Q: What does PBE+D3(BJ) give for a sheet of AsSbSe2Te (two layers, turned 180°, Se over Se)?
A: The interlayer binding energy of the bilayer is 0.237 J m⁻².

Task: estimate the rev-vdW-DF2 result for a two-dimensional structure of BiSbSe3 (two layers, parallel, Se over a deeper Se) (remark: doubtful).
Answer: electron affinity χ 5.24 eV

Task: estimate the PET-OMAD-S (machine-learned potential) result for In3AsSb2 (space group P3m1, no. 156).
Answer: cell volume per atom 32.4 A^3/atom

Q: What does hybrid DFT (HSE06) give for a sheet of In2SeS (remark: doubtful)?
A: The VBM depth below vacuum is 6.82 eV.

Q: What does PET-OMat-S+D3(BJ) (machine-learned potential) give for a sheet of ZrNBr (two layers, parallel, Br over Zr)?
A: The interlayer binding energy of the bilayer is 0.308 J m⁻².

Q: What does TPSS give for Zr2TaNbN4 (space group P21/m, no. 11) (2 + 2 superlattice)?
A: The DOS near EF (about ±0.4 eV) is 0.346 states/eV per atom.

Q: What does DFT-PBEsol give for Hf2GeSiO8 (space group I-4, no. 82)?
A: The average electron effective mass is 1.21 m0.

Q: What does SCAN give for a sheet of CdCl2 (two layers, parallel, Cl over Cd)?
A: The VBM depth below vacuum is 8.39 eV.

Q: What does DFT (LDA) give for AgCuIn2S4 (space group I-4) (remark: doubtful: the gap is so narrow that the bands may be crossed or inverted)?
A: The calculated bandgap energy is 0.07 eV.

Q: What does PET-OMat-S (machine-learned potential) give for InGaAlAs3 (space group Pc) (2 + 2 superlattice)?
A: The E_f is -0.33 eV per atom.

Q: What does rev-vdW-DF2 give for a two-dimensional structure of MgSiS3 (two layers, parallel, S over Si)?
A: The a-axis length is 3.449 angstrom, the mean nearest-neighbour distance is 2.375 angstrom, the vertical height h between the lowest and highest atoms is 15.04 angstrom and the spacing d between monolayer centers in the bilayer is 9.015 angstrom.

Task: estimate the DFT-PBEsol result for HfTiWMoSi4 (space group Pm, no. 6) (2 + 2 superlattice).
Answer: cell volume per atom 15.1 A^3/atom

Q: What does GFN1-xTB (tight binding) give for MoWS2Se2 (space group P-6m2, no. 187) (1 + 1 superlattice) (remark: doubtful: it relaxed to a cell whose proportions differ from the given one's by over 8%)?
A: The orientationally averaged effective hole mass (harmonic average) is 1.087 m0, the GH is 33.09 GPa, the Young's modulus (Voigt–Reuss–Hill average) is 82.82 GPa, the stiffness matrix element C11 is 166.1 GPa, the stiffness matrix element C12 is 30.85 GPa and the stiffness matrix element C13 is 10.70 GPa.

Q: What does DFT (LDA) give for a two-dimensional structure of gallium monoselenide (two layers, turned 180°, Se over Se)?
A: The electron affinity χ is 4.05 eV.

Task: estimate the PBE+D3(BJ) result for TiSnS2Se2 (space group P3m1, no. 156).
Answer: a-axis length 3.603 angstrom, length of lattice vector c 11.63 angstrom, calculated density 4.933 g/cc, mean nearest-neighbour distance 2.546 angstrom and avg. distance from Se to its 3 NNs 2.630 angstrom

Task: estimate the PET-OMAD-S (machine-learned potential) result for ordered Rb0.5K0.5Cl (space group P4/mmm, no. 123) (1 + 1 superlattice).
Answer: bulk modulus 20 GPa
When Rb0.5K0.5Cl (alloy, rock salt, Fm-3m) is measured, the bulk modulus is 16.9 GPa (300 K, adiabatic, from single-crystal constants, resonance).

Q: What does DFT-PBE give for Hf2Ti2CN (space group I-4m2) (1 + 1 superlattice)?
A: The DOS near EF (about ±0.4 eV) is 0.543 states/eV per atom.

Task: estimate the DFT-PBE result for ZrSiN2O (space group Cc, no. 9).
Answer: E_f -1.76 eV per atom

Q: What does DFT (r2SCAN) give for NaLiBi2Te4 (space group I-4m2, no. 119) (1 + 1 superlattice)?
A: The calculated density is 6.356 g/cc, the mean nearest-neighbour distance is 3.121 angstrom, the a-axis length is 6.241 angstrom, the length of lattice vector c is 12.86 angstrom, the avg. distance from Na to its 6 NNs is 3.177 angstrom and the avg. distance from Li to its 6 NNs is 3.164 angstrom.

Q: What does RPBE give for HgZnSeTe (space group Pmm2, no. 25) (remark: doubtful: it includes the strain energy of another functional's geometry)?
A: The E_f is -0.25 eV per atom.

Task: estimate the DFT-PBE result for BaSrZrSnO6 (space group Pmmm, no. 47) (1 + 1 superlattice) (remark: doubtful).
Answer: orientationally averaged effective hole mass (harmonic average) 1.181 m0

Q: What does DFT-PBEsol give for AlGaPAs (space group Pmm2, no. 25) (3 + 3 superlattice)?
A: The calculated bandgap energy is 1.07 eV.

Q: What does DFT-PBE give for Cd2MnNiS4 (space group P3m1, no. 156) (1 + 1 superlattice)?
A: The cell volume per atom is 22.4 A^3/atom.

Task: estimate the DFT-PBE result for HfZrCN (space group P3m1, no. 156) (4 + 4 superlattice).
Answer: calculated bandgap energy 0.00 eV